Calculated properties

1. Cu2WS2Se2 (space group Cmm2): optB88-vdW (remark: doubtful: it includes the strain energy of another functional's geometry) heat of formation -0.39 eV/atom